Calculated properties

According to r2SCAN ΔSCF on r2SCAN+rVV10 geometries, a C atom (in a molecule with no bond to the surface; bonded to 3 H and C) of intact adsorbed butanal on OH-terminated α-cristobalite SiO2(101) bearing 4.9 single Si–OH groups per square nanometer (surface concentration Γ = 0.61 nm⁻²) (remark: not checked against measurements; at best metastable, as a reacted form is lower) has a core-level C 1s binding-energy shift (relative to C bonded to 3 H and C in gaseous butanal) of -0.35 eV, an initial-state part of the C 1s shift (relative to C bonded to 3 H and C in gaseous butanal) of 0.36 eV and a final-state (screening) part of the C 1s shift (relative to C bonded to 3 H and C in gaseous butanal) of -0.71 eV.
According to ωB97M-V//r2SCAN+rVV10, the etch step *HfCl2 + HCl(g) → *HfCl2-Cl + H (on 1 O) (HCl splitting its H-Cl bond) on chlorinated monoclinic HfO2(-111), with 2.3 terminal Cl and 6.9 bridging Cl per nm² (at a site where one Hf atom starts bonded to O at 1.98, O at 2.03, O at 2.06, O at 2.17, O at 2.31, Cl at 2.42, Cl at 2.73 Å, 1.31 nm² cell) (remark: not checked against measurements; an adsorbed atom ends beneath the surface; includes the strain of a crowded layer; other bonds change too) has an energy of reaction ΔE_r for the same dissociation to the most energetically favorable product found (referenced to separated reactants, bonding not necessarily as written) of 0.71 eV.
According to scalar-relativistic r2SCAN, an isolated pair of neutral Ne and Tl atoms (lowest electronic state found, positive if the Tl end is positive) has a dipole moment with the atoms 0.6 Å apart of -1.35 D, a dipole moment with the atoms 0.7 Å apart of -1.09 D, a dipole moment with the atoms 0.8 Å apart of -0.63 D, a dipole moment with the atoms 0.9 Å apart of -2.04 D, a dipole moment with the atoms 1 Å apart of -4.35 D and a dipole moment with the atoms 1.1 Å apart of -3.59 D.
At the r2SCAN+rVV10 level, the etch step Cl(g) → Cl (on the site's own Si), with the surface's Si-Si (the named bond) parted (the first reaction of Cl• near the Si-Si back bond of (*Si)2SiCl2; once the site has reacted with 1 HCl) on Si(111), with one H on each top Si atom (1.15 nm² cell) (remark: this method missed its lab check on barriers; a barrierless path may exist; another bond may react more easily; its electronic state is in doubt; semilocal DFT tends to lower or remove radicals' barriers; the etchant has already bound at the start; the path was followed in a higher electronic state; the saddle may be that of another motion; without the halogen atom's spin-orbit coupling) shows an energy of the transition state relative to the isolated reactants of -1.13 eV.
At the LAK on r2SCAN geometries level, a Ga atom (neighbours O at 1.84, 1.86 and 1.91 Å; nearest metal Ga at 3.00 Å; 1.6 Å from the defect) with the most spin in its sphere at an O vacancy (charge +1; the missing O was bonded to 3 Ga; nearest metals Ga at 1.6 Å, Ga at 1.9 Å, Ga at 2.3 Å, Ga at 3.0 Å and Ga at 3.7 Å) in amorphous Ga2O3 (remark: a learned potential made the glass; this form is never the stable one in HSE06) shows a s-projected atomic spin population (PAW sphere) of 0.108 electrons, a p-electron spin moment of the atom within its PAW sphere of 0.117 electrons and a d spin density integrated over the atom's PAW sphere of 0.007 electrons.
According to r2SCAN ΔSCF on r2SCAN+rVV10 geometries, an F atom (bonded to Si of the surface; one of 3 alike) of reacted NF3 (split into N (on Ni and Si) and 3 × F (on Si)) on bare NiSi (010) substrate (Pnma axes, b < a, c) (surface concentration Γ = 0.89 nm⁻²) (remark: not checked against measurements; the thin slab distorts; the surface is metastable, as it has a lower form; other products may be lower) has a ΔBE(F 1s) vs. F bonded to N in NF3(g) (adsorbate-free surface work function Φ added) of -5.09 eV, an initial-state contribution to the F 1s core-level shift relative to F bonded to N in gas-phase NF3, with the work function of the adsorbate-free surface added of -2.34 eV and a core-hole screening part of the F 1s CLS relative to F bonded to N in an isolated NF3 molecule, with the pre-adsorption surface work function added to the binding energy of -2.75 eV.
According to r2SCAN+rVV10, a surface Ru atom (bonded to 6 Al and 4 Ru, and to O and C of the adsorbate; 0.1 Å above the adsorbate-free surface's top heavy atom; one of 2 alike) beside reacted Mo(CO)6 (split into C5MoO5 (on Al and Ru) and CO (on Al and Ru)) on clean RuAl(110) (surface concentration Γ = 1.00 nm⁻²) (remark: other products may be lower) has a min. Ru-Al bond distance of 2.54 Å, a maximum bond distance r_max(Ru–Al) of 2.65 Å, a shortest Ru–Ru bond of 2.93 Å, a maximum Ru–Ru bond length of 3.04 Å, a Ru–O bond length to the adsorbate of 2.15 Å and a Ru–C bond length to the adsorbate of 2.35 Å.
According to harmonic transition-state theory on r2SCAN+rVV10//rev-vdW-DF2, the reaction AlH3Cl* → AlH2Cl* + H* on Ir(111) (remark: the same calculation in rev-vdW-DF2 missed its lab check on barriers; a bond is so stretched that an adsorbate may be little more than its pieces; no saddle was found on the path) has a log10 of the forward rate coefficient in s⁻¹ at 200 °C of 11.8, a log10 of the forward rate coefficient in s⁻¹ at 300 °C of 12.1, a log10 of the forward rate coefficient in s⁻¹ at 400 °C of 12.3 and a log10 of the reverse reaction rate per site in s⁻¹ at unit coverages and 300 °C of 12.5.
At the r2SCAN+rVV10 level, tetragonal (P42/nmc) Hf0.5Zr0.5O2 with Si on 6.25% of the cation sites (stress-free, one quasi-random Hf15Zr15Si2O64 cell) (remark: the tetragonal cell is distorted, and is tetragonal only on average; the cell is held, and may deform if free) shows a Z*(Si), mean of 3.88 e, a Z*(Hf), mean of 5.26 e, a Z*(Zr), mean of 5.35 e and a Z*(O), mean of -2.61 e.
According to DFT-r2SCAN, F_O in low-density a-InGaZnO4 (4.75 g/cm³) (O site, host distances d(O–Ga) = 1.84, 2.02 Å, d(O–In) = 2.25 Å, d(O–Zn) = 2.35 Å, E_F = E_CBM, μ = ½E(F2) and ½E(O2)) (remark: a learned potential made the glass; not checked against measurements; one site in one model; in a larger cell the conduction band may take its electrons; includes a lasting rearrangement of the glass) has a charged-state formation energy (q = -1) of 0.48 eV.
At the harmonic transition-state theory on r2SCAN+rVV10//rev-vdW-DF2 level, SiCl3F(a) → SiCl3(a) + F(a) on the Si-terminated (112) face of the tetragonal polymorph of MoSi2 (remark: the same calculation in rev-vdW-DF2 missed its lab check on barriers) shows a log10 of the forward rate coefficient in s⁻¹ at 200 °C of -0.3, a log10 of the forward rate coefficient in s⁻¹ at 300 °C of 1.9, a log10 of the forward rate coefficient in s⁻¹ at 400 °C of 3.4, a log10 of the reverse reaction rate per site in s⁻¹ at unit coverages and 300 °C of -9.3 and a log10 of the reaction probability per gas-surface collision at 300 °C of -11.1.
At the rev-vdW-DF2 level, the band of the rock of SiH3 bonded to Ge (2 modes per cell) at the reacting site after the step SiH4(g) → SiH3* + H* (at two bonded surface atoms (bare Ge and bare Ge)) on otherwise H-saturated Ge(110) surface (in-plane cell area of 1.4 nm²) (remark: the product may have lower forms) shows an intensity-weighted centroid of the harmonic frequencies of 481 cm⁻¹.
At the PBE0-D3(BJ)//ωB97X-D3(BJ) level, gaseous Mn(EtCp)2 (name: bis(ethylcyclopentadienyl)manganese) (remark: not checked against measurements) shows a negative-ion vertical detachment energy of 0.57 eV.
According to ωB97M-V//ωB97X-D3(BJ), gaseous Ga(NMe2) (name: (dimethylamido)gallium) (remark: not checked against measurements) has an adiabatic ionization potential of 7.37 eV.
According to HSE06 on r2SCAN+rVV10 geometries, monoclinic HfO2 (space group P21/c) in which aluminum substitutes for 6.25% of the cations, filling one by one consecutive cation layers normal to b of the polar phase, and 1.56% of the oxygen sites are left empty to compensate (σ = 0, Hf30Al2O63 supercell) (remark: not checked against measurements) has an energy referenced to the polar Pca21 structure of -66.6 meV per formula unit.
At the PBEsol (partly with r2SCAN force constants) + T-matrix and Boltzmann transport level, the Ti interstitial (Ti(i)) in C in Fd-3m, No. 227 (uncharged defects, concentration 1×10^20 cm^-3) (remark: the same calculation in r2SCAN missed its lab check; from a small supercell, whose images affect the defect strongly) shows an average defect scattering rate of 4 THz phonons from the force-constant difference alone of 0.45 ns⁻¹, an average defect scattering rate of 6 THz phonons from the force-constant difference alone of 2.4 ns⁻¹, an average defect scattering rate of 8 THz phonons from the force-constant difference alone of 8.6 ns⁻¹, an average defect scattering rate of 12 THz phonons from the force-constant difference alone of 67 ns⁻¹, an average defect scattering rate of 16 THz phonons from the force-constant difference alone of 220 ns⁻¹ and an average defect scattering rate of 24 THz phonons from the force-constant difference alone of 230 ns⁻¹.